Computed values

monoclinic AgP3Se6 [#5] by r2SCAN+D4 → modulus of elasticity in shear 11 GPa, elastic modulus 28 GPa
NiAs-type CuSn [#194] by r2SCAN → formation energy of the most stable exchange antisite pair 2.06 eV
rhombohedral Ta6MnAl6 [#166], (11-20) facet by r2SCAN → work function φ 4.41 eV
Pt2Cu [P-3m1] by r2SCAN → B0 235 GPa
monoclinic Co3PbSn5 [#12], (1 0 0) facet by r2SCAN → E_surf 0.91 J/m^2
orthorhombic RbGd2CuTe4 [#63] by r2SCAN+rVV10 → crystallographic density Dx 6.26 g/cm3, decomposition energy (negative if stable) -6 meV/atom, E_coh per atom 4.28 eV/atom
orthorhombic BaZn2O3 [#71] by the study of doping limits (r2SCAN, against HSE06's band edges) → n-type doping limit below the CBM 0.27 eV, p-type pinning energy relative to the VBM 0.68 eV, minimum of the electron and hole doping limits 0.27 eV
monoclinic Dy4Te3S4 [#12] by r2SCAN → modulus of elasticity in shear 27 GPa, elastic modulus 70 GPa